Simulation summary

Rb2NaKH4 (space group Cmmm) by PBEsol -> theoretical smallest direct gap 2.366 eV
Cl6FrPt (space group R-3m, no. 166) by PBEsol -> density of states within about 0.4 eV of the Fermi level 1.249 states/eV per atom, shear modulus (Hill average) 2.71 GPa, Young's modulus (Hill average) 7.58 GPa, elastic constant C11 16.94 GPa, elastic constant C12 10.93 GPa, elastic constant C13 7.46 GPa
Cu3SbTe4 (space group I-42m, no. 121) by PET-OMAD-S (machine-learned potential) (remark: metallic, and in good metals electrons carry most of the heat; the lattice part leaves out scattering by electrons, so may be too high) -> lowest optical phonon at the zone centre (negative if imaginary) 51.39 cm⁻¹, mean lattice thermal conductivity at 300 K 3.066 W/(m K), lattice thermal conductivity across the c axis at 300 K 3.290 W/(m K), lattice thermal conductivity along the c axis at 300 K 2.616 W/(m K), mean lattice thermal conductivity at 300 K with a single isotope of each element 3.096 W/(m K) [measured: Cu3SbTe4 (phase not stated): thermal conductivity 5 W/(m K) (300 K)]
Al2B6Sc (space group P6/mmm, no. 191) by TM -> formation energy -0.37 eV/atom